{"formula": "Nb3Te", "sg": "Pm-3n", "case": "(110) surface, sites: 1", "xc": "RPA, on RPBE's structures", "OH adsorption energy E_ads calculated within the random-phase approximation (RPA) [eV]": -1.73}
{"formula": "ThCr2Si2-type Co2ScSi2", "case": "(100) slab", "xc": "RPBE", "ΔE_CO* (RPBE) [eV]": -2.08}
{"formula": "Cs2SiB4O9", "sg": "C2", "case": "(10-1) surface", "xc": "r²SCAN", "surface energy σ [J m-2]": 0.72}
{"formula": "cubic BiZnPt", "sg": "F-43m, cubic", "case": "(100) slab", "xc": "r²SCAN", "workfunction [eV]": 4.43}
{"formula": "triclinic AgGa3N20O56", "sg": "P1, triclinic", "xc": "r2SCAN+rVV10", "volume [Å^3/atom]": 12.2}
{"formula": "trigonal In2Te", "sg": "P-3m1, trigonal", "case": "(02-21) slab", "xc": "r2SCAN+rVV10", "surface energy σ [J m-2]": 0.40}
{"formula": "cubic iron mononitride (FeN)", "sg": "F-43m, cubic", "case": "(110) slab", "xc": "r²SCAN", "surface energy σ [J m-2]": 1.72}
{"formula": "monoclinic wolframite scandium orthoniobate", "xc": "r²SCAN", "mass density [g cm⁻³]": 4.80, "formation energy with respect to competing phases [meV/atom]": -54, "atomisation energy per atom [eV atom⁻¹]": 7.00}
{"formula": "SrV4O10", "sg": "P-1", "xc": "the spin-polarised Bethe-Salpeter equation (on G0W0's levels from HSE06)", "lowest d-d exciton energy (BSE) [eV]": 1.06}
{"formula": "chalcopyrite AgAlS2", "sg": "I-42d", "xc": "r²SCAN", "mass density [g cm⁻³]": 3.89, "atomisation energy per atom [eV atom⁻¹]": 4.01, "lab value": "density 3.94 g/cm³ (chalcopyrite)"}
{"formula": "orthorhombic PdSm2O4", "sg": "Cmce, orthorhombic", "case": "neutral O monovacancy (V_O), O-rich chemical potentials", "xc": "r²SCAN", "defect formation energy [eV]": 2.18}
{"formula": "orthorhombic In2Mg5", "sg": "Ibam, orthorhombic", "xc": "r²SCAN", "heat of formation [eV atom⁻¹]": -0.12}